DFT results

According to r2SCAN+rVV10//rev-vdW-DF2, the reaction Rh(EtCp)(CO)2* → Rh(EtCp)(CO)* + CO* on Rh(111) precovered with 1.3 (EtCp) per nm² (1.57 nm² cell) (remark: the same calculation in rev-vdW-DF2 missed its lab check on clean surfaces' barriers; the slab's lower magnetic state isn't used; the clean surface's value is doubtful) has a ΔΔE_TS (covered − clean, each vs. gas phase) of -0.04 eV.

According to rev-vdW-DF2, the dissociation of adsorbed CH3CH2I into adsorbed CH2CH2I and H on PF3-precovered Ru(0001) (2.9 PF3 per nm²) (in-plane cell area 1.02 nm²) (remark: this method missed its lab check on clean surfaces' barriers; the clean surface's value is doubtful) has a ΔΔE_TS (covered − clean, each vs. gas phase) of 0.66 eV.

At the optB88-vdW//rev-vdW-DF2 level, the surface reaction N2H4(ads) → 2 NH2(ads) on Ir(211) with 1.6 preadsorbed Cp ligands per nm² (1.82 nm² cell) (remark: the same calculation in rev-vdW-DF2 missed its lab check on clean surfaces' barriers; the clean surface's cell may differ in width) shows a ΔΔE_TS (covered − clean, each vs. gas phase) of 0.45 eV.

According to RPBE//rev-vdW-DF2, the reaction SiH3Cl* → SiH3* + Cl* on Si-terminated Mo3Si(110) precovered with 7.4 Br per nm² (1.35 nm² cell) (remark: the layer rearranges into a higher form than its reference, and a lower one may exist; it binds differently on the clean surface) has a ΔΔE_TS (covered − clean, each vs. gas phase) of 3.00 eV.

According to rev-vdW-DF2, the dissociation of adsorbed H2O into adsorbed OH and H on (CH3)3CN-precovered Mo(110) (2.9 (CH3)3CN per nm²) (in-plane cell area 1.75 nm²) (remark: this method missed its lab check on clean surfaces' barriers; the clean surface's cell may differ in width) has a ΔΔE_TS (covered − clean, each vs. gas phase) of 0.12 eV.